r²SCAN predicts that ScMg2Al (F-43m, #216) has an E_form of -0.14 eV per atom.